Relaxed structures from a DFT study of Si on As's site at the Al core of the 30° Shockley partial in AlAs (F-43m)

They can include metastable forms and reference structures, such as a clean host or a free molecule. Learned potentials proposed many of the starting structures, and made any amorphous part.

The defect in the perfect supercell (Al288As287Si, net moment 1 μB), relaxed in r2SCAN:
576
Lattice="20.8685 -19.675 0 20.8685 19.675 0 0 0 16.0646" pbc="T T T"
As 20.872 -17.212 0.001
Al 23.19 -16.394 0
As 16.231 -13.935 0.002
As 23.187 -13.935 0
Al 18.55 -13.115 0.001
Al 25.505 -13.116 -0.001
As 11.593 -10.659 0.001
As 18.548 -10.656 0
As 25.502 -10.658 -0.001
Al 13.912 -9.838 0.001
Al 20.867 -9.837 0
Al 27.82 -9.837 -0.001
As 13.911 -7.378 0
As 20.865 -7.377 0
As 27.818 -7.379 0
Al 9.275 -6.559 0
Al 16.23 -6.558 0
Al 23.184 -6.558 0
Al 30.134 -6.55 -0.001
As 9.276 -4.099 0
As 16.23 -4.098 -0.001
As 23.185 -4.099 0.001
As 30.134 -4.094 0.021
As 37.114 -4.083 -0.001
Al 4.641 -3.279 0
Al 11.594 -3.279 -0.001
Al 18.549 -3.278 0
Al 25.505 -3.281 0.002
As 4.64 -0.819 0
As 11.595 -0.819 -0.001
As 18.55 -0.818 -0.001
As 25.507 -0.821 0.003
As 32.461 -0.816 0.025
As 39.427 -0.814 0.002
Al 0.006 0.003 0.001
Al 6.958 0 0
Al 13.913 0.002 -0.001
Al 20.869 0.001 0
Al 27.828 -0.004 0.006
Al 34.781 -0.003 0.001
As 6.958 2.46 -0.001
As 20.869 2.46 -0.001
As 27.826 2.456 0.004
As 34.783 2.46 0.005
Al 9.276 3.281 -0.001
Al 23.188 3.279 0.001
Al 30.146 3.273 0.004
Al 37.101 3.28 0.002
As 23.188 5.739 -0.001
As 30.144 5.734 0.002
Al 25.507 6.557 0.001
Al 32.462 6.556 0.002
As 25.506 9.017 0
Al 27.825 9.836 0.001
As 27.825 12.296 0
Al 23.187 13.118 -0.001
As 23.191 15.577 -0.001
Al 18.558 16.402 0.002
Al 19.71 -16.395 2.009
As 19.709 -13.936 2.009
As 26.665 -13.936 2.007
Al 15.072 -13.116 2.01
Al 22.027 -13.116 2.008
As 15.071 -10.656 2.009
As 22.025 -10.657 2.008
As 28.982 -10.656 2.006
Al 10.434 -9.839 2.009
Al 17.389 -9.837 2.009
Al 24.343 -9.837 2.007
Al 31.299 -9.831 2.005
As 10.434 -7.379 2.008
As 17.388 -7.377 2.008
As 24.342 -7.378 2.008
As 31.3 -7.374 2.004
Al 12.752 -6.558 2.008
Al 19.707 -6.557 2.008
Al 26.66 -6.558 2.008
Al 33.616 -6.543 1.998
As 5.8 -4.1 2.008
As 12.753 -4.098 2.007
As 19.707 -4.098 2.008
As 26.654 -4.099 2.015
As 33.619 -4.089 2.034
Al 8.117 -3.279 2.008
Al 15.071 -3.278 2.007
Al 22.026 -3.279 2.009
Al 28.973 -3.281 2.017
Al 35.939 -3.279 2.003
As 1.164 -0.818 2.009
As 8.118 -0.82 2.008
As 15.072 -0.818 2.007
As 22.028 -0.819 2.009
As 28.983 -0.82 2.017
As 35.942 -0.818 2.011
Al 3.482 0.001 2.009
Al 10.435 0.001 2.007
Al 17.391 0.002 2.007
Al 24.347 -0.001 2.01
Al 31.302 0.005 2.021
Al 38.261 0.001 2.008
As 3.48 2.46 2.008
As 10.435 2.461 2.007
As 17.391 2.462 2.005
As 24.347 2.459 2.01
As 31.302 2.464 2.018
As 38.261 2.46 2.01
Al 5.798 3.28 2.008
Al 12.753 3.282 2.006
Al 19.71 3.281 2.007
Al 26.667 3.277 2.011
Al 33.622 3.279 2.012
As 12.752 5.743 2.004
As 19.709 5.741 2.005
As 26.666 5.737 2.01
As 33.622 5.739 2.011
Al 8.115 6.56 2.006
Al 15.068 6.568 1.998
Al 22.029 6.559 2.007
Al 28.985 6.556 2.01
As 15.066 9.033 1.993
As 22.028 9.019 2.005
As 28.984 9.015 2.009
Al 17.388 9.846 1.999
Al 24.347 9.837 2.007
As 17.385 12.304 1.996
As 24.347 12.296 2.006
Al 19.707 13.121 2.002
Al 26.666 13.116 2.008
As 19.717 15.579 2.009
Al 22.034 16.398 2.009
As 20.87 -17.215 4.017
Al 23.188 -16.395 4.016
As 16.231 -13.936 4.018
As 23.187 -13.936 4.016
Al 18.549 -13.116 4.017
Al 25.505 -13.116 4.015
As 11.593 -10.658 4.017
As 18.548 -10.657 4.016
As 25.504 -10.657 4.015
Al 13.911 -9.837 4.017
Al 20.866 -9.837 4.016
Al 27.823 -9.836 4.014
As 13.911 -7.378 4.016
As 20.865 -7.378 4.016
As 27.822 -7.377 4.015
Al 9.275 -6.559 4.016
Al 16.229 -6.557 4.016
Al 23.183 -6.558 4.016
Al 30.141 -6.556 4.013
As 9.277 -4.1 4.016
As 16.23 -4.098 4.016
As 23.181 -4.099 4.019
As 30.14 -4.097 4.023
As 37.103 -4.096 4.014
Al 4.642 -3.279 4.016
Al 11.594 -3.279 4.016
Al 18.548 -3.278 4.016
Al 25.499 -3.279 4.021
Al 32.461 -3.277 4.029
As 4.641 -0.82 4.016
As 11.595 -0.819 4.015
As 18.55 -0.818 4.015
As 25.505 -0.82 4.021
As 32.462 -0.817 4.029
As 39.421 -0.818 4.017
Al 0.002 0.001 4.016
Al 6.958 0 4.016
Al 13.913 0.002 4.015
Al 20.869 0.001 4.017
Al 27.824 -0.001 4.022
Al 34.782 -0.001 4.019
As 6.957 2.46 4.016
As 13.912 2.462 4.013
As 20.869 2.461 4.015
As 27.825 2.459 4.022
As 34.782 2.459 4.02
Al 9.275 3.28 4.015
Al 16.23 3.284 4.011
Al 23.188 3.279 4.017
Al 30.142 3.281 4.025
Al 37.1 3.279 4.018
As 9.275 5.739 4.014
As 16.229 5.745 4.007
As 23.188 5.739 4.016
As 30.143 5.739 4.021
Al 11.592 6.561 4.013
Al 18.549 6.562 4.011
Al 25.507 6.557 4.018
Al 32.462 6.558 4.019
As 11.592 9.02 4.011
As 18.548 9.022 4.008
As 25.506 9.016 4.016
Al 13.91 9.842 4.008
Al 20.868 9.84 4.012
Al 27.825 9.835 4.017
As 13.912 12.299 4.003
As 20.868 12.298 4.011
As 27.826 12.294 4.016
Al 16.23 13.121 4.008
Al 23.187 13.117 4.014
As 23.192 15.576 4.016
Al 18.553 16.397 4.014
Al 19.71 -16.396 6.025
As 19.709 -13.936 6.024
As 26.665 -13.936 6.023
Al 15.072 -13.117 6.026
Al 22.027 -13.117 6.024
As 15.07 -10.658 6.025
As 22.026 -10.657 6.024
As 28.983 -10.657 6.021
Al 10.434 -9.839 6.026
Al 17.389 -9.837 6.024
Al 24.344 -9.837 6.023
As 10.434 -7.379 6.025
As 17.388 -7.378 6.024
As 24.343 -7.378 6.023
As 31.301 -7.378 6.02
Al 12.752 -6.558 6.024
Al 19.706 -6.557 6.024
Al 26.662 -6.559 6.023
Al 33.621 -6.559 6.013
As 5.801 -4.1 6.023
As 12.753 -4.099 6.024
As 19.705 -4.098 6.025
As 26.661 -4.1 6.027
As 33.625 -4.101 6.028
Al 8.118 -3.28 6.024
Al 15.071 -3.278 6.024
Al 22.023 -3.278 6.026
Al 28.981 -3.281 6.028
Al 35.944 -3.28 6.023
As 1.162 -0.819 6.024
As 8.118 -0.82 6.024
As 15.072 -0.818 6.023
As 22.027 -0.819 6.026
As 28.985 -0.822 6.032
As 35.942 -0.82 6.027
Al 3.48 0 6.024
Al 10.435 0 6.023
Al 17.39 0.003 6.022
Al 24.346 0 6.028
Al 31.303 -0.001 6.035
Al 38.261 -0.001 6.026
As 3.479 2.459 6.024
As 10.435 2.46 6.022
As 17.39 2.463 6.02
As 24.346 2.46 6.027
As 31.304 2.458 6.032
As 38.26 2.459 6.026
Al 5.797 3.279 6.023
Al 12.753 3.28 6.022
Al 19.709 3.282 6.022
Al 26.666 3.278 6.03
Al 33.623 3.277 6.028
As 12.753 5.739 6.02
As 19.708 5.741 6.02
As 26.665 5.737 6.028
As 33.622 5.737 6.027
Al 8.115 6.559 6.022
Al 15.071 6.559 6.018
Al 22.028 6.559 6.023
Al 28.984 6.555 6.03
As 15.072 9.017 6.013
As 22.027 9.018 6.021
As 28.984 9.015 6.027
Al 10.433 9.838 6.02
Al 17.39 9.84 6.018
Al 24.346 9.837 6.023
As 17.391 12.298 6.016
As 24.347 12.296 6.022
Al 19.71 13.118 6.02
Al 26.666 13.115 6.024
As 19.713 15.577 6.022
Al 22.032 16.396 6.023
As 20.869 -17.216 8.033
Al 23.188 -16.396 8.032
As 16.23 -13.937 8.033
As 23.186 -13.937 8.032
Al 18.549 -13.117 8.033
Al 25.505 -13.117 8.031
As 11.593 -10.66 8.034
As 18.547 -10.657 8.032
As 25.503 -10.658 8.031
Al 13.911 -9.838 8.033
Al 20.866 -9.837 8.031
Al 27.822 -9.838 8.03
As 13.911 -7.378 8.033
As 20.864 -7.378 8.031
As 27.821 -7.379 8.03
Al 9.275 -6.559 8.033
Al 16.229 -6.558 8.032
Al 23.183 -6.559 8.031
Al 30.141 -6.562 8.029
As 9.276 -4.1 8.032
As 16.229 -4.098 8.032
As 23.183 -4.099 8.033
As 30.143 -4.103 8.036
As 37.105 -4.099 8.029
Al 4.642 -3.279 8.031
Al 11.594 -3.279 8.032
Al 18.547 -3.277 8.033
Al 25.502 -3.28 8.034
Al 32.462 -3.285 8.027
As 4.64 -0.82 8.031
As 11.595 -0.82 8.031
As 18.549 -0.817 8.032
As 25.506 -0.821 8.037
As 32.467 -0.826 8.043
As 39.421 -0.82 8.033
Al 0.002 0 8.033
Al 6.958 0 8.031
Al 13.912 0.001 8.031
Al 20.868 0.002 8.033
Al 27.827 -0.004 8.04
Al 34.786 -0.004 8.038
As 6.957 2.459 8.031
As 13.912 2.461 8.03
As 20.867 2.461 8.032
As 27.826 2.456 8.039
As 34.782 2.457 8.036
Al 9.275 3.279 8.03
Al 16.231 3.28 8.029
Al 23.187 3.28 8.034
Al 30.146 3.27 8.042
Al 37.101 3.278 8.034
As 9.274 5.738 8.03
As 16.231 5.739 8.026
As 23.186 5.739 8.032
As 30.145 5.731 8.039
Al 11.593 6.559 8.028
Al 18.55 6.561 8.029
Al 25.505 6.558 8.035
Al 32.462 6.555 8.035
As 11.593 9.017 8.027
As 18.549 9.02 8.027
As 25.505 9.017 8.032
Al 13.913 9.834 8.021
Al 20.869 9.839 8.029
Al 27.824 9.836 8.034
As 13.916 12.29 8.015
As 20.869 12.298 8.028
As 27.825 12.296 8.032
Al 16.233 13.117 8.026
Al 23.188 13.117 8.03
As 23.193 15.576 8.029
Al 18.555 16.395 8.03
Al 19.71 -16.396 10.041
As 19.708 -13.937 10.04
As 26.664 -13.937 10.039
Al 15.071 -13.118 10.041
Al 22.026 -13.117 10.04
As 15.07 -10.658 10.041
As 22.024 -10.658 10.039
As 28.981 -10.659 10.037
Al 10.434 -9.839 10.042
Al 17.389 -9.838 10.04
Al 24.342 -9.839 10.038
As 10.434 -7.379 10.041
As 17.388 -7.378 10.04
As 24.339 -7.38 10.038
As 31.3 -7.381 10.036
Al 12.752 -6.559 10.04
Al 19.706 -6.558 10.04
Al 26.657 -6.562 10.037
Al 33.624 -6.569 10.02
As 5.799 -4.099 10.04
As 12.753 -4.099 10.04
As 19.707 -4.098 10.04
As 26.659 -4.102 10.042
As 33.633 -4.112 10.021
Al 8.117 -3.28 10.04
Al 15.071 -3.278 10.04
Al 22.026 -3.279 10.042
Al 28.979 -3.287 10.041
Al 35.952 -3.285 10.043
As 1.164 -0.819 10.04
As 8.117 -0.82 10.04
As 15.072 -0.818 10.04
As 22.027 -0.819 10.041
As 35.944 -0.824 10.044
Al 3.481 0.001 10.039
Al 10.435 0 10.039
Al 17.39 0.002 10.04
Al 24.346 0 10.044
Al 38.262 -0.002 10.043
As 3.48 2.46 10.04
As 10.435 2.46 10.039
As 17.39 2.462 10.039
As 24.346 2.459 10.042
As 38.26 2.458 10.042
Al 5.798 3.279 10.039
Al 12.753 3.28 10.038
Al 19.709 3.281 10.04
Al 26.666 3.277 10.046
Al 33.624 3.274 10.045
As 12.753 5.739 10.036
As 19.708 5.741 10.038
As 26.665 5.737 10.043
As 33.621 5.735 10.043
Al 8.114 6.558 10.037
Al 15.072 6.558 10.035
Al 22.027 6.56 10.04
Al 28.984 6.555 10.045
As 15.073 9.016 10.03
As 22.027 9.019 10.039
As 28.984 9.015 10.042
Al 10.431 9.836 10.034
Al 17.391 9.842 10.035
Al 24.346 9.838 10.04
As 17.39 12.3 10.036
As 24.347 12.297 10.039
Al 19.71 13.119 10.036
Al 26.666 13.116 10.04
As 19.721 15.577 10.034
Al 22.036 16.397 10.037
As 28.988 -0.827 10.051
Al 31.311 -0.023 10.057
As 31.308 2.443 10.054
As 20.872 -17.214 12.049
Al 23.189 -16.395 12.048
As 16.23 -13.937 12.049
As 23.186 -13.937 12.048
Al 18.549 -13.117 12.049
Al 25.504 -13.118 12.047
As 11.593 -10.66 12.049
As 18.547 -10.657 12.048
As 25.5 -10.66 12.046
Al 13.911 -9.839 12.049
Al 20.866 -9.837 12.048
Al 27.817 -9.842 12.044
As 13.911 -7.379 12.048
As 20.865 -7.378 12.048
As 27.809 -7.385 12.044
Al 9.275 -6.559 12.049
Al 16.23 -6.558 12.048
Al 23.184 -6.558 12.048
Al 30.126 -6.569 12.041
As 9.276 -4.099 12.048
As 16.23 -4.098 12.048
As 23.185 -4.099 12.049
As 37.121 -4.089 12.046
Al 32.475 -3.351 12.042
Al 4.64 -3.279 12.048
Al 11.594 -3.279 12.048
Al 18.548 -3.278 12.048
As 4.64 -0.82 12.048
As 11.594 -0.819 12.048
As 18.549 -0.818 12.048
As 39.426 -0.816 12.049
Al 0.005 0.002 12.048
Al 6.958 0 12.048
Al 13.912 0.002 12.048
Al 20.868 0.001 12.049
As 6.957 2.459 12.047
As 13.912 2.462 12.047
As 20.868 2.461 12.048
Al 9.275 3.279 12.046
Al 16.231 3.282 12.047
As 9.274 5.738 12.046
As 16.23 5.743 12.045
As 23.187 5.739 12.048
Al 11.592 6.559 12.044
Al 18.55 6.562 12.046
As 11.59 9.019 12.043
As 18.549 9.021 12.044
As 25.506 9.017 12.048
Al 13.91 9.836 12.035
Al 20.868 9.84 12.046
Al 27.824 9.836 12.049
As 13.913 12.294 12.03
As 20.868 12.299 12.046
As 27.825 12.296 12.048
Al 16.229 13.131 12.042
Al 23.187 13.118 12.047
As 23.191 15.577 12.047
Al 18.562 16.398 12.041
As 30.135 -4.111 12.051
Al 25.504 -3.281 12.053
As 32.479 -0.859 12.075
As 25.506 -0.821 12.052
Al 27.827 -0.005 12.058
Al 34.79 -0.01 12.06
As 27.826 2.455 12.053
As 34.782 2.454 12.052
Al 23.187 3.279 12.05
Al 30.145 3.271 12.057
Al 37.101 3.277 12.051
As 30.144 5.733 12.052
Al 25.506 6.558 12.05
Al 32.462 6.555 12.051
Al 33.572 -6.536 13.999
Al 35.925 -3.267 14.046
As 15.069 9.027 14.049
Al 10.421 9.828 14.049
As 17.388 12.304 14.05
Al 19.716 -16.389 14.057
As 19.711 -13.931 14.057
As 26.662 -13.939 14.055
Al 15.072 -13.118 14.058
Al 22.029 -13.114 14.056
As 15.07 -10.658 14.057
As 22.026 -10.655 14.056
As 28.973 -10.664 14.054
Al 10.434 -9.839 14.057
Al 17.389 -9.838 14.057
Al 24.344 -9.837 14.056
As 10.434 -7.379 14.056
As 17.388 -7.378 14.056
As 24.342 -7.378 14.056
As 31.275 -7.392 14.051
Al 12.752 -6.559 14.056
Al 19.707 -6.558 14.056
Al 26.661 -6.559 14.057
As 5.799 -4.099 14.056
As 12.753 -4.099 14.056
As 19.707 -4.098 14.056
As 26.665 -4.1 14.059
Si 33.646 -4.07 14.099
Al 8.117 -3.279 14.056
Al 15.071 -3.278 14.056
Al 22.026 -3.279 14.057
Al 28.989 -3.287 14.069
As 1.163 -0.818 14.057
As 8.117 -0.819 14.056
As 15.072 -0.818 14.056
As 22.028 -0.819 14.057
As 28.987 -0.826 14.063
As 35.966 -0.799 14.064
Al 3.481 0 14.056
Al 10.435 0.001 14.056
Al 17.39 0.002 14.056
Al 24.347 -0.001 14.059
Al 31.311 -0.018 14.073
Al 38.274 0.014 14.059
As 31.306 2.448 14.062
As 3.479 2.459 14.056
As 10.435 2.461 14.055
As 17.39 2.462 14.055
As 24.347 2.459 14.058
As 38.268 2.472 14.059
Al 5.797 3.278 14.056
Al 12.753 3.282 14.054
Al 19.709 3.281 14.056
Al 26.666 3.277 14.06
Al 33.623 3.274 14.061
As 12.752 5.743 14.053
As 19.709 5.741 14.054
As 26.666 5.736 14.058
As 33.621 5.735 14.059
Al 8.111 6.554 14.054
Al 15.07 6.565 14.052
Al 22.028 6.56 14.056
Al 28.985 6.555 14.059
As 22.028 9.019 14.054
As 28.984 9.015 14.057
Al 17.39 9.846 14.051
Al 24.347 9.838 14.056
As 24.347 12.297 14.055
Al 19.708 13.122 14.053
Al 26.666 13.116 14.056
As 19.714 15.58 14.055
Al 22.032 16.397 14.056
Al 13.902 9.859 16.046
As 13.895 12.334 16.036
Al 32.471 -3.294 16.062
As 13.913 2.462 16.062
Al 16.231 3.283 16.062
As 9.274 5.741 16.063
As 16.231 5.744 16.059
Al 11.592 6.563 16.061
Al 18.55 6.563 16.061
As 11.589 9.025 16.059
As 18.549 9.022 16.059
Al 20.868 9.841 16.062
As 20.868 12.299 16.061
Al 16.223 13.137 16.051
